Calculated properties

Formula	Space group	Case	Theory	Remark	Result
SnGeN2	Ima2	Al substituting for Sn, 1 in 8	GGA-PBEsol	-	theoretical maximum bandgap in the neighbourhood of the Fermi energy 0.264 eV; theoretical HOMO-LUMO energy gap ΔE_HL 0.000 eV
(110) chalcopyrite AgInSe2 surface	#122	6.4 Å thick	PBEsol+D3(BJ)-ATM	-	conduction band minimum below the vacuum level 4.39 eV
trigonal Ga4 Se1 Te3	#164	Sb at the Te position (Sb_Te) (site 3 of 3), 1-in-18 replacement	r²SCAN+D3(BJ)	-	a-axis length 4.007 Å; length of lattice vector c 33.01 Å; ⟨d⟩ from the doped site to its 3 NNs 2.587 Å; atomic volume change ΔΩ/Ω_0 -0.901 %
Pd	Fm-3m	-	GGA-PBE	-	DOS near E_F (about ±0.2 eV) 2.127 states/eV per atom; avg. Fermi velocity v_F 2.866 10⁵ m/s
monoclinic C1 Si5	#12	neutral Si-site vacancy (V_Si) (site 3 of 5), supercell of 24 atoms	GGA-PBE	-	DOS near E_F (about ±0.4 eV) 0.225 states/eV per atom
trigonal Al1 As2 In2 Sb1	#156	-	GGA-PBEsol	-	a-axis length 4.330 Å; length of lattice vector c 10.56 Å; mass density 5.115 g/cc; avg. NN distance r_NN 2.580 Å; min. internuclear distance 2.454 Å
(11-20) trigonal Ge1 Si2 Sn1 surface	#156	H-capped slab of thickness 4.1 Å	GGA-PBE	doubtful: it includes the strain energy of another functional's geometry	γ (relative to bulk and molecular H2) 0.118 J/m²
Hf3Ti3N4O6	Amm2	Cl substituting for O (next to 4 Ti), 16.7% Cl	rVV10	doubtful	theoretical maximum bandgap in the neighbourhood of the Fermi energy 1.126 eV
orthorhombic Ge3 Mn2 Ni1 Pd3	#38	-	AM05	-	DOS near E_F (about ±0.4 eV) 0.566 states/eV per atom; spin polarisation near the Fermi level -43.28 %; maximum spin magnetic moment on a single atom 3.291 μ_B
LaIr2As2	P4/nmm	-	GGA-PBE	-	mean atomic volume 19.0 Å³/atom
orthorhombic Hf3 O8 Si1	#65	-	GGA-PBEsol	-	a-axis length 6.591 Å; b-axis length 6.605 Å; length of lattice vector c 6.190 Å; mass density 8.523 g/cc; avg. NN distance r_NN 1.919 Å; min. internuclear distance 1.826 Å
NaAgCo2O4	C2/m	(010) surface, 7.2 Å film	r2SCAN meta-GGA	doubtful: it includes the strain energy of another functional's geometry	specific surface energy 1.74 J/m²
(100) tetragonal Mn1 Na1 P1 surface	#129	7.5 Å thick	GGA-PBE	-	DOS near E_F (about ±0.2 eV) 0.648 states/eV per atom; spin polarisation near the Fermi level -43.79 %; maximum spin magnetic moment on a single atom 2.814 μ_B
rhombohedral Fe1 Ni1	#166	neutral Ni-site vacancy (V_Ni), supercell of 32 atoms	GGA-PBEsol	-	average displacement of first-nearest-neighbor atoms away from the defect site -0.024 Å; greatest distance moved by any host atom 0.038 Å
trigonal Mg3 P2	#164	neutral Mg-site vacancy (V_Mg) (6-fold site), 30-atom cell, Mg-rich growth conditions	MS2	doubtful: it includes the strain energy of another functional's geometry	formation energy E_f 3.62 eV
(11-20) O3-NaCoO2 surface	-	8.8 Å thick	GGA-PBE	-	avg. NN distance r_NN 2.000 Å; geometric slab thickness excluding atomic radii 7.993 Å; min. internuclear distance 1.844 Å